Computed values

crystal  system  method  remark  initial-state energy (molecule next to the bond) referenced to the free gas and the bare glass [eV]
H-containing amorphous SiBCN (8 at.% H, simulated as Si28B24N54C8H10)  reaction Si-N + HF → Si-F + H-N of one molecule with one Si-N bond, for one representative 1.78 Å Si–N bond, attacked Si coordinated by 4 N, leaving N by 3 Si, at 111° and 122° to the breaking bond  rev-vdW-DF2 on r2SCAN+rVV10 geometries  not checked against measurements; the glass is a bond-switching model; this glass's gap and easiest reactions may be those of defects  -0.38
porous organosilicate glass (SiCOH) with two methyl groups to three Si (modelled as Si27C18O45H54)  reaction Si-O + H2O → Si-OH + H-O of one molecule with one Si-O bond, at one 1.62 Å bond picked as typical, with the attacked Si bonded to 3 O and 1 C, and the leaving O to 2 Si at an angle of 141° to the bond  r2SCAN on r2SCAN+rVV10 geometries  not checked against measurements; the glass is a bond-switching model  -0.26